Computed values

clean amorphous InGaZnO4, I atom (bonded to Si, and to In of the surface) of intact adsorbed SiH2I2, coverage 0.86 per nm² by r2SCAN+rVV10 (remark: one small patch, and a learned potential made the glass; at best metastable, as a reacted form is lower) => I–Si bond length 2.55 angstrom, length of the I-In bond to the substrate 3.16 angstrom, z − z(top heavy atom of the adsorbate-free surface) 0.9 angstrom
bare Si(100) p(2×2) surface with tilted dimers, I atom (bonded to Si, and to Si of the surface) of intact adsorbed SiH2I2, coverage 0.85 per nm² by r2SCAN+rVV10 (remark: at best metastable, as a reacted form is lower) => I–Si bond length 2.51 angstrom, length of the I-Si bond to the substrate 2.82 angstrom, z − z(top heavy atom of the adsorbate-free surface) 1.9 angstrom
amorphous SiO2 with 4.1 Si-CH3 groups/nm², I atom (bonded to Si of the surface) of reacted HfI4 (split into HfI3 (on O) and I (on Si)), coverage 0.69 per nm² by r2SCAN+rVV10 (remark: one small patch, and a learned potential made the glass; other products may be lower) => length of the I-Si bond to the substrate 2.47 angstrom, z − z(top heavy atom of the adsorbate-free surface) 0.4 angstrom
amorphous Al2O3 with 7.2 OH per nm², I atom (bonded to Si) of intact adsorbed SiI4, coverage 0.90 per nm² by r2SCAN+rVV10 (remark: one small patch, and a learned potential made the glass; the surface is metastable, as it has a lower form; at best metastable, as a reacted form is lower) => I–Si bond length 2.58 angstrom, z − z(top heavy atom of the adsorbate-free surface) 3.6 angstrom